Calculated properties

Within PBE+D3(BJ), Si$_{2}$CGe (Pmn2$_{1}$) (under +1.2% shear between [001] and [010]) is found to have a DOS within ~0.2 eV of E$_{F}$ of 0.128 states/eV per atom.